First-principles data

According to GGA-PBE, ordered ZnSe<sub>0.6</sub>Te<sub>0.4</sub> (Imm2) has a harmonic mean of the directional hole effective masses of 0.404 m_0.

According to GGA-PBE, a (110) slab of ZrPtSi (zirconium platinum silicide) (F-43m) (thickness t = 4.3 Å) has a work function of 3.77 eV.

According to r²SCAN, a sheet of niobium disulphide has a work function of 6.23 eV.

At the r²SCAN level, PdAg<sub>3</sub> intermetallic (I4/mmm) shows a ΔE<sub>f</sub> of -0.07 eV per atom.